PBEsol gives a neutral V_Te center (next to 3 Sb and 3 Sn) in a sheet of SnBiSbTe4 (cell size N_atoms = 28) a thickness t measured between outermost atomic centres of 10.99 angstrom, a mean radial displacement of the defect's first coordination shell (positive outward) of -0.139 angstrom and a largest displacement magnitude among host-lattice atoms of 0.303 angstrom.
r2SCAN gives a Cl_S center in a sheet of MoS2 (7.14% Cl doping) a thickness t measured between outermost atomic centres of 3.254 angstrom, an average nearest-neighbor distance at the 3-coordinate dopant site of 2.545 angstrom and an areal strain based on area per atom of 0.828 %.
PBE gives a neutral Te_Bi center in a sheet of BiSbTe3 (cell size N_atoms = 20) a thickness t measured between outermost atomic centres of 7.543 angstrom, a mean radial displacement of the defect's first coordination shell (positive outward) of 0.037 angstrom and a largest displacement magnitude among host-lattice atoms of 0.457 angstrom.
PBEsol predicts that a neutral V_Sn center in a sheet of SnO (cell size N_atoms = 36) has a thickness t measured between outermost atomic centres of 2.443 angstrom, a mean radial displacement of the defect's first coordination shell (positive outward) of 0.275 angstrom and a largest displacement magnitude among host-lattice atoms of 0.277 angstrom.